Simulation summary

crystal & system & functional & remark & result \\
\hline
wurtzite gallium mononitride & titanium dopant on a gallium site (TiGa), charge 0, spin 1/2, about Cs symmetry, nucleus: Ga with 4 N at 1.94 to 1.95 Å, 3.2 Å from the atom with the most spin, mean of 2 alike & HSE & the isotropic part lacks core polarization & gallium-69 hyperfine parameter along the principal axis of weakest coupling 49.7 MHz; ⁶⁹Ga principal hyperfine coupling constant (second largest in magnitude) 50.1 MHz; ⁶⁹Ga principal hyperfine coupling constant (largest in magnitude) 56.0 MHz \\
fcc elemental rhodium & rhodium-vacancy-assisted migration of rhodium-site tin, path: the lowest for long-range travel & r²SCAN & the same calculation in PBEsol missed its lab check & lowest principal value of the elastic dipole difference, saddle point minus orientation-averaged ground state (positive = expansive) -1.2 eV; ΔP2 (ΔP1 ≤ ΔP2 ≤ ΔP3), principal values of the saddle-point elastic dipole minus the orientation-averaged ground-state dipole, positive = expansive 3.1 eV; largest principal value of the saddle-point elastic dipole tensor relative to the orientationally averaged ground-state dipole tensor (positive for lattice expansion) 14.0 eV \\
Ru(0001)-p(2×2)-O (θ = 1/4, hcp sites) & O atom (bonded to C) of intact adsorbed CO, coverage 0.99 per nm² & r²SCAN ΔSCF on r²SCAN+rVV10 geometries & not checked against measurements & ΔEB(O 1s) relative to C-bonded O in CO gas with the surface's pre-adsorption work function added -5.61 eV; initial-state contribution to the oxygen 1s chemical shift from oxygen bonded to carbon in CO vapour, corrected by adding the adsorbate-free substrate's work function -0.70 eV; screening term in ΔEB(O 1s) relative to C-bound O in CO(g), with the adsorbate-free work function φ added to the Fermi-referenced EB -4.91 eV \\
Hf0.5Zr0.5O2 (Pca2₁) doped with Te at 12.5% of the cation sublattice & stress-free, one quasi-random Hf14Zr14Te4O64 cell, uniform polarization reversal through the tetragonal structure & r²SCAN & the same calculation in r2SCAN+rVV10 missed its lab check; the tetragonal structure is distorted; real films switch at far lower fields & intrinsic Ec from the steepest slope of the path (forward) 20.7 MV/cm; intrinsic coercive field from the maximum slope of the switching path, backward 39.1 MV/cm \\
the aqueous equilibrium [SbF4(OH)2]⁻ + HF ⇌ [SbF5(OH)]⁻ + H2O & - & DLPNO-CCSD(T)/CBS//B3LYP-D4 plus ωB97M-V/SMD solvation with no outer waters & not checked against measurements, and ωB97M-V/SMD's mean absolute error on binding constants is 8.1 log units & log K at 25 °C 4.5 \\
non-crystalline In–Ga–Zn oxide with [In]:[Ga]:[Zn] = 2:2:1 & O atom (neighbours In at 2.02 Å (which has 5 O), In at 2.06 Å (5 O), In at 2.32 Å (6 O)), defect-free, quenched sample 3 & r²SCAN & not checked against measurements; a learned potential made the glass & initial-state O 1s core-level binding energy shift relative to the O average in the defect-free film 0.00 eV \\
amorphous In-Ga-Zn oxide (In:Ga:Zn = 1:3:6) & O atom (bonded to 2 Ga and 1 Zn; 3.00 Å from the defect) at an O vacancy (charge 0; the missing O was bonded to 1 In, 2 Ga and 1 Zn; nearest metals Ga at 1.7 Å, Ga at 1.7 Å, Zn at 1.8 Å, In at 2.7 Å and Ga at 3.2 Å) & r²SCAN & not checked against measurements; a learned potential made the glass; with the core hole its sign may differ & initial-state O 1s core-level binding energy shift relative to the O average in the defect-free film 0.00 eV; O 1s binding energy shift in the initial-state approximation, relative to the same atom without the defect -0.10 eV \\
NH(a) → H(a) + N(a) dissociation step on the Si-terminated CoSi2(111) facet & - & r²SCAN+rVV10//rev-vdW-DF2 & not checked against measurements; the surface itself rearranges & reaction energy for separately adsorbed reactants and products 0.35 eV \\
bare monoclinic HfO2(001) & etch step (*F)3(*O)2(*OH)HfF → the surface without it + HfF4(g) (HfF4 leaving; once the site has reacted with 4 HF), 1.06 nm² cell & RPBE//r²SCAN+rVV10 & not checked against measurements; it's only for a move to another site; the surface is metastable, as it has a lower form & energy of reaction to the adsorbed products, desorption energy not included -0.21 eV \\
amorphous Ga-Zn oxide (Ga:Zn = 1:2) & Zn atom (bonded to 4 O; 2.72 Å from the defect) at interstitial H (charge +1; as a hydroxyl; nearest metals Zn at 2.5 Å, Zn at 2.5 Å, Zn at 2.7 Å, Zn at 2.9 Å and Zn at 3.2 Å) & r²SCAN & such values missed their lab check; a learned potential made the glass; includes a lasting rearrangement of the glass & C_Q(⁶⁷Zn) 19.6 MHz; electric field gradient asymmetry parameter 0.31 \\
trimethyl(pyrrolidino)silane adsorbed on hydroxylated α-Al2O3(0001), with 15.3 bridging OH per nm² & coverage 0.73 per nm², intact & HSE06-D3//r²SCAN+rVV10 & not checked against measurements & Ead (negative values indicate attraction to the surface) -0.99 eV \\
excess fluorine atom in a-Ru50Ta50 & mean over cells & r²SCAN & not checked against measurements; a learned potential made the glass & zero-point correction to the solution energy at the most stable site (from F2 gas) 0.03 eV \\
Si(OH)3-SiH3 + HF + AcOH (aqueous Si–Si cleavage, Si cluster model) & 3 further explicit waters, etchant at 1 mol/L, its parts already together, associative path & r²SCAN-D4/SMD//B3LYP-D4 & this method missed its lab check & relative Gibbs energy of the pre-reactive complex (25 °C, separated reactants as zero) 10.0 kJ/mol; G_rel of the 1st TS (forming Si–F bond, 25 °C, zero at separated reactants) 43.0 kJ/mol; Gibbs free energy of the intermediate (adduct) relative to the separated reactants at 25 °C 31.1 kJ/mol; relative Gibbs free energy of transition state 2 at 25 °C (Si–Si bond cleavage and H transfer, separated reactants taken as zero) 67.2 kJ/mol; free energy of the product complex with respect to the isolated reactants at 25 °C -114.7 kJ/mol \\
A15 Ta3Sb & r2SCAN structure & HSE06 + Boltzmann transport with a constant mean free path & not checked against measurements & Δρ⊥/ρ0 (orbital, averaged over three axes, Bλ = 100 T·nm) 5.0 %; Δρ⊥/ρ0 (orbital, averaged over three axes, Bλ = 1000 T·nm) 110 %; orbital Δρ/ρ (B ∥ I, three-axis average, Bℓ = 100 T nm) 1.6 %; orbital Δρ/ρ (B ∥ I, three-axis average, Bℓ = 1000 T nm) 18 % \\
clean molybdenum (110) surface & reaction [O]* + Mo(CO)6 → [O]Mo(CO)5* + CO at a full inhibitor layer of butanoic acid (bound by nPrCOOH → C4H7O* + O* + ½ H2; 3.9 per nm²), less one molecule per cell,, 1.54 nm² cell & r²SCAN+rVV10 & not checked against measurements; from a constrained structure, not a true saddle & ΔE‡ relative to the separated reactants 0.04 eV; activation energy Ea referenced to the adsorbed state 0.96 eV \\
amorphous SiO2 (densified) & one CO2 molecule, at one cell's lowest site, centred 3.02 Å from the nearest atom of the undisturbed glass, closest contact O to O 2.68 Å & PBE0-D3(BJ) on r²SCAN+rVV10 geometries & not checked against measurements; the glass is a bond-switching model & solution energy E_sol (gas-phase reference, negative = bound) -0.16 eV \\